FePtPdMn intermetallic [I-4m2, tetragonal] | DFT (LDA) (remark: not the ground state; doubtful: it includes the strain energy of another functional's geometry) | E<sub>f</sub>: -0.01 eV/atom
CuGaOSe [P3m1, trigonal] | MACE-MPA-0 (machine-learned potential) | E<sub>f</sub>: -0.65 eV/atom
BaMg<sub>2</sub>Au<sub>3</sub> intermetallic [P4/mmm, tetragonal] | r²SCAN+rVV10 | E<sub>f</sub>: -0.56 eV/atom
Sc<sub>4</sub>Fe intermetallic [I4/m, tetragonal] | DFT (r2SCAN) | E<sub>f</sub>: 0.02 eV/atom
barium orthostannate [Fddd, orthorhombic] | DFT (LDA) (remark: doubtful: it includes the strain energy of another functional's geometry) | E<sub>f</sub>: -2.59 eV/atom
CaVI4 [P2/m] | r²SCAN+D3(BJ) | E<sub>f</sub>: -1.57 eV/atom
C<sub>5</sub>Br<sub>8</sub>F<sub>4</sub>N<sub>2</sub>O [C2/c, monoclinic] | DFT (r2SCAN) (remark: doubtful: it includes the strain energy of another functional's geometry) | E<sub>f</sub>: 0.03 eV/atom
RhCu<sub>7</sub> intermetallic [P-6m2, hexagonal] | DFT (LDA) (remark: doubtful: it includes the strain energy of another functional's geometry) | E<sub>f</sub>: 0.29 eV/atom
calcium iron oxide (CaFe<sub>3</sub>O<sub>4</sub>) [R-3c, rhombohedral] | PBE+U | E<sub>f</sub>: -1.88 eV/atom
La<sub>3</sub>AuGa<sub>5</sub> intermetallic [P-62m, hexagonal] | DFT (r2SCAN) | E<sub>f</sub>: -0.70 eV/atom
Ge<sub>9</sub>Si<sub>2</sub>C [P3m1, trigonal] | LAK (remark: doubtful: it includes the strain energy of another functional's geometry) | E<sub>f</sub>: 0.28 eV/atom
Na<sub>2</sub>ZnSiSe<sub>4</sub> [I-42m, tetragonal] | PET-MAD-S 1.6 (machine-learned potential) | E<sub>f</sub>: -0.90 eV/atom
α-sodium cobalt oxide | LAK (remark: doubtful: it includes the strain energy of another functional's geometry) | E<sub>f</sub>: -1.73 eV/atom
scandium silver oxide (ScAgO<sub>2</sub>) [P3m1, trigonal] | DFT-PBEsol | E<sub>f</sub>: -2.24 eV/atom
KCaBi [P4/nmm] | PET-OMAD-S+D3(BJ) (machine-learned potential) | E<sub>f</sub>: -0.72 eV/atom
NiCu<sub>4</sub>Al<sub>2</sub> intermetallic [R-3m, rhombohedral] | hybrid DFT (HSE06) | E<sub>f</sub>: -0.15 eV/atom